Calculated properties

HSE predicts that Mn on Ga's site next to interstitial N in wurtzite GaN (space group P63mc) (charge +1, spin 2, about Cs symmetry, nucleus: Ga with 4 N at 1.93 to 1.96 Å, 3.22 Å from the atom with the most spin, mean of 2 alike) (remark: a state with opposed spins is lower; not HSE06's ground state; the isotropic part lacks core polarization) has a smallest-magnitude principal value of the ⁶⁹Ga hyperfine tensor of 15.0 MHz, a ⁶⁹Ga principal hyperfine coupling constant (second largest in magnitude) of 15.7 MHz and a largest-magnitude principal value of the ⁶⁹Ga hyperfine tensor of 18.7 MHz.

HSE predicts that Ca on Ga's site next to N on O's site in β-Ga2O3 (space group C2/m) (charge +3, spin 1/2, on the O site with 3 Ga at a mean 1.91 Å and the Ga site with 6 O at a mean 2.00 Å, about C1 symmetry, nucleus: Ga with 4 O at 1.78 to 2.02 Å, 2.76 Å from the atom with the most spin) (remark: the isotropic part lacks core polarization) has a smallest-magnitude principal value of the ⁶⁹Ga hyperfine tensor of 46.1 MHz, a ⁶⁹Ga principal hyperfine coupling constant (second largest in magnitude) of 46.7 MHz and a largest-magnitude principal value of the ⁶⁹Ga hyperfine tensor of 64.1 MHz.

HSE predicts that tungsten incorporated on the gallium sublattice (W_Ga) in GaP (charge +1, spin 1, about Td symmetry, nucleus: Ga with 4 P at 2.35 to 2.40 Å, 3.89 Å from the atom with the most spin, mean of 12 alike) (remark: the isotropic part lacks core polarization) has a smallest-magnitude principal value of the ⁶⁹Ga hyperfine tensor of 53.0 MHz, a ⁶⁹Ga principal hyperfine coupling constant (second largest in magnitude) of 53.0 MHz and a largest-magnitude principal value of the ⁶⁹Ga hyperfine tensor of 64.2 MHz.